Mg2Sn5 (No. 59) by DFT-r2SCAN → states at the Fermi level per eV per atom of its element (Sn 5s) 0.078, states at the Fermi level per eV per atom of its element (Sn 5p) 0.43
Mg3Au4Zn2 (No. 12) by DFT-r2SCAN → states at the Fermi level per eV per atom of its element (Au 5d) 0.053, states at the Fermi level per eV per atom of its element (Zn 3d) 0.004
Rb4Au7Sn2 (R-3m) by DFT-r2SCAN → states at the Fermi level per eV per atom of its element (Au 5d) 0.046, states at the Fermi level per eV per atom of its element (Sn 5s) 0.13, states at the Fermi level per eV per atom of its element (Sn 5p) 0.34
TiFe2Co3 (No. 65) by DFT-r2SCAN → states at the Fermi level per eV per atom of its element (Ti 3d) 0.57, states at the Fermi level per eV per atom of its element (Fe 3d) 0.23, states at the Fermi level per eV per atom of its element (Co 3d) 0.13
Na2Ag3Cl8 (C2/m) by r²SCAN+rVV10 → states at the Fermi level per eV per atom of its element (Ag 4d) 0.69, states at the Fermi level per eV per atom of its element (Cl 3p) 0.49
Y12Co5Ga (Immm) by DFT-r2SCAN → states at the Fermi level per eV per atom of its element (Y 4d) 0.58, states at the Fermi level per eV per atom of its element (Co 3d) 0.39, states at the Fermi level per eV per atom of its element (Ga 4s) 0.017, states at the Fermi level per eV per atom of its element (Ga 4p) 0.37
La2Cu4Ga3Ge (No. 115) by DFT-r2SCAN → states at the Fermi level per eV per atom of its element (Ge 4p) 0.27
Sc2PtAu6 (No. 12) by DFT-r2SCAN → states at the Fermi level per eV per atom of its element (Sc 3d) 0.57, states at the Fermi level per eV per atom of its element (Pt 5d) 0.23, states at the Fermi level per eV per atom of its element (Au 5d) 0.073
Sr2AgIn5 (No. 63) by DFT-r2SCAN → states at the Fermi level per eV per atom of its element (Sr 4d) 0.43, states at the Fermi level per eV per atom of its element (Ag 4d) 0.029, states at the Fermi level per eV per atom of its element (In 5s) 0.054, states at the Fermi level per eV per atom of its element (In 5p) 0.31
AgAuSe2 (No. 14) by DFT-r2SCAN → states at the Fermi level per eV per atom of its element (Ag 4d) 0.079, states at the Fermi level per eV per atom of its element (Au 5d) 0.14, states at the Fermi level per eV per atom of its element (Se 4p) 0.31
Ti7V6 (R-3m) by DFT-r2SCAN → states at the Fermi level per eV per atom of its element (Ti 3d) 1.38, states at the Fermi level per eV per atom of its element (V 3d) 1.23
LaPtGaSi (No. 63) by DFT-r2SCAN → states at the Fermi level per eV per atom of its element (La 5d) 0.59, states at the Fermi level per eV per atom of its element (La 4f) 0.080, states at the Fermi level per eV per atom of its element (Pt 5d) 0.17, states at the Fermi level per eV per atom of its element (Ga 4s) 0.029, states at the Fermi level per eV per atom of its element (Ga 4p) 0.40, states at the Fermi level per eV per atom of its element (Si 3p) 0.24
Pd9In2Te (P4/mmm) by DFT-r2SCAN → states at the Fermi level per eV per atom of its element (Pd 4d) 0.46, states at the Fermi level per eV per atom of its element (In 5s) 0.13, states at the Fermi level per eV per atom of its element (In 5p) 0.11, states at the Fermi level per eV per atom of its element (Te 5s) 0.034, states at the Fermi level per eV per atom of its element (Te 5p) 0.61
ZrAgIn (P63/mmc) by DFT-r2SCAN → states at the Fermi level per eV per atom of its element (Zr 4d) 1.51, states at the Fermi level per eV per atom of its element (Ag 4d) 0.12, states at the Fermi level per eV per atom of its element (In 5s) 0.018, states at the Fermi level per eV per atom of its element (In 5p) 0.44
YPt5Si2 (No. 71) by DFT-r2SCAN → states at the Fermi level per eV per atom of its element (Y 4d) 0.41, states at the Fermi level per eV per atom of its element (Pt 5d) 0.32, states at the Fermi level per eV per atom of its element (Si 3p) 0.27
BaCuAg (No. 119) by DFT-r2SCAN → states at the Fermi level per eV per atom of its element (Ba 5d) 0.73, states at the Fermi level per eV per atom of its element (Cu 3d) 0.064, states at the Fermi level per eV per atom of its element (Ag 4d) 0.029